Calculated properties

When Cs2Al2CH2Te3 (P2/c) is calculated with HSE06 hybrid DFT, the calculated lowest direct bandgap is 3.11 eV.
We ran HSE06 hybrid DFT on calcium pyrotantalate (Imma) and found that its calculated lowest direct bandgap is 5.07 eV.
When Rb3Au2Br (I4/mmm) is calculated with r2SCAN meta-GGA, the calculated lowest direct bandgap is 3.07 eV.
When LuBeScHfO6 (P21) is calculated with HSE06 hybrid DFT, the calculated lowest direct bandgap is 5.90 eV.